When H2 adsorbed on a full inhibitor layer of butylphosphonic acid (bound by BuPO3H2 → PC4H10O3* + ½ H2; 5.4 per nm²) on bare Cu(111) (1.48 nm² cell) is calculated with r2SCAN+rVV10 (remark: this method missed its lab check on layers' densities and losses; includes a rearrangement of the surface), the E_ads of the molecule (negative = bound) is -0.02 eV.
When MoO2Cl2 adsorbed on a full inhibitor layer of acetic acid (bound by AcOH → C2H3O2* + ½ H2; 7.6 per nm²), less one molecule per cell, on bare Ru(0001) surface (1.57 nm² surface unit cell) is calculated with optB88-vdW//r2SCAN+rVV10 (remark: not checked against measurements; the adsorbed precursor is ionized, so this holds only at about one per cell), the E_ads of the molecule (negative = bound) is -0.77 eV.
When iodoethane adsorbed on amorphous HfO2 with 6.7×10¹⁴ OH/cm² (1.19 nm² surface unit cell) is calculated with ωB97M-V//r2SCAN+rVV10 (remark: not checked against measurements; one patch of a glass that a learned potential made), the E_ads of the molecule (negative = bound) is -0.92 eV.
When pentakis(dimethylamido)tantalum adsorbed on a full inhibitor layer of bis(dimethylamino)dimethylsilane (bound by SiMe2(NMe2)2 + H* → SiC4H12N* + C2H7N; 2.1 per nm²) on amorphous SiO2 with 4.1 OH per nm² (1.45 nm² cell) is calculated with rev-vdW-DF2//r2SCAN+rVV10 (remark: not checked against measurements; one patch of a glass that a learned potential made; the slab has a lower form), the E_ads of the molecule (negative = bound) is -0.76 eV.
When RuO4 adsorbed on a full inhibitor layer of pivalic acid (bound by tBuCOOH → C5H9O2* + ½ H2; 3.9 per nm²) on pristine (100) surface of TiN (1.78 nm² surface unit cell) is calculated with r2SCAN+rVV10 (remark: not checked against measurements; its electronic state is in doubt; the adsorbed precursor is ionized, so this holds only at about one per cell; the reference layer relaxed to a lower form), the E_ads of the molecule (negative = bound) is -1.09 eV.
We ran optB88-vdW//r2SCAN+rVV10 on MoOCl4 adsorbed on a full inhibitor layer of acetylacetone (enol) (bound by Hacac → C5H7O2* + ½ H2; 2.7 per nm²), less one molecule per cell, on bare W(110) (1.48 nm² cell) (remark: not checked against measurements) and found that its E_ads of the molecule (negative = bound) is -5.43 eV.
When H2 adsorbed on amorphous Si3N4 with 4.3 NH2 and 4.3 NH per nm², carrying the product of Ru(tmm)(CO)3 → Ru(tmm)(CO)2* + CO (1.16 nm² cell) is calculated with ωB97M-V//r2SCAN+rVV10 (remark: not checked against measurements; one patch of a glass that a learned potential made; the slab has a lower form), the E_ads of the molecule (negative = bound) is -0.11 eV.
When bis(cyclopentadienyl)dihydridomolybdenum adsorbed on a full inhibitor layer of butanethiol (bound by BuSH → C4H9S* + ½ H2; 5.9 per nm²) on bare Mo(110) surface (1.54 nm² surface unit cell) is calculated with optB88-vdW//r2SCAN+rVV10 (remark: not checked against measurements), the E_ads of the molecule (negative = bound) is -0.53 eV.
We ran r2SCAN+rVV10 on H2O adsorbed on a full inhibitor layer of acetylacetone (enol) (bound by Hacac + OH* → C5H7O2* + H2O; 3.1 per nm²) on amorphous Ta2O5 with 4.7×10¹⁴ OH/cm² (1.27 nm² surface unit cell) (remark: this method missed its lab check on layers' densities and losses; one patch of a glass that a learned potential made; the slab has a lower form) and found that its E_ads of the molecule (negative = bound) is -0.56 eV.
When tricarbonyl(trimethylenemethane)ruthenium adsorbed on a full inhibitor layer of butanal (bound by butanal + H* → C4H9O*; 3.0 per nm²) on hydroxylated m-ZrO2(-111) with 4.5 bridging OH/nm² (1.33 nm² surface unit cell) is calculated with ωB97M-V//r2SCAN+rVV10 (remark: not checked against measurements), the E_ads of the molecule (negative = bound) is -0.67 eV.
When MoCl5 adsorbed on a full inhibitor layer of benzotriazole (bound by benzotriazole + OH* → C6H4N3* + H2O; 3.6 per nm²), less one molecule per cell, on amorphous Al2O3 with 7.2×10¹⁴ OH/cm² (1.11 nm² surface unit cell) is calculated with r2SCAN+rVV10 (remark: not checked against measurements; one patch of a glass that a learned potential made; the slab has a lower form), the E_ads of the molecule (negative = bound) is -1.56 eV.
When H2 adsorbed on bare tetragonal W2N(001), of the β-Mo2N type (1.46 nm² cell) is calculated with RPBE//r2SCAN+rVV10 (remark: not checked against measurements; its electronic state is in doubt; the adsorbed molecule has a nearly broken bond; the slab has a lower form), the E_ads of the molecule (negative = bound) is -0.42 eV.
We ran r2SCAN+rVV10 on bis(ethylcyclopentadienyl)ruthenium adsorbed on a full inhibitor layer of acetic acid (bound by AcOH → C2H3O2* + ½ H2; 6.8 per nm²) on bare Co(0001) surface (1.47 nm² surface unit cell) (remark: not checked against measurements) and found that its E_ads of the molecule (negative = bound) is -0.50 eV.
When butylphosphonic acid adsorbed on Si(100)-(2×1):H with one H per dimer atom (1.18 nm² surface unit cell) is calculated with ωB97M-V//r2SCAN+rVV10 (remark: not checked against measurements), the E_ads of the molecule (negative = bound) is -0.80 eV.
We ran HSE06-D3(BJ)//r2SCAN+rVV10 on tetrakis(dimethylamido)titanium adsorbed on amorphous TiO2 with 4.1×10¹⁴ OH/cm² (1.46 nm² surface unit cell) (remark: not checked against measurements; one patch of a glass that a learned potential made) and found that its E_ads of the molecule (negative = bound) is -1.93 eV.
When tetrakis(ethylmethylamido)hafnium adsorbed on native cobalt oxide, modelled as wurtzite CoO(0001) with 5.7 bridging OH/nm² (1.40 nm² surface unit cell) is calculated with HSE06-D3(BJ)//r2SCAN+rVV10 (remark: not checked against measurements; includes a rearrangement of the surface), the E_ads of the molecule (negative = bound) is -2.29 eV.